Simulation summary

Within r2SCAN on r2SCAN+rVV10 geometries, a substrate-free ZrO2 film with a thickness of 6 cation layers, cut parallel to the (001) plane of the polar Pca21 crystal (polar axis c, 1×2 cell, with 2 × (OH⁻ added on the positive face and H⁺ added on the negative face), doped with 1 Al for Zr and 1 interstitial H per 53 Å² cell, dopants in the outermost cation layer at the polarization's negative face) (remark: not checked against measurements) is found to have an energy of solution of aluminum from corundum and H2O, forming monoclinic ZrO2 of -0.774 eV per Al. Within r2SCAN on r2SCAN+rVV10 geometries, a free-standing (-111) film of 6 cation layers cut from monoclinic (P21/c) HfO2 (2×1 cell, bare, doped with 2 Al for Hf and 1 O vacancy per 87 Å² cell, dopants in the second cation layer) (remark: not checked against measurements) is found to have a solution energy E_sol with respect to α-alumina and monoclinic HfO2 of 1.420 eV per Al and a doping-induced shift of the dopant-side vacuum level relative to the far-side vacuum level of -0.25 eV.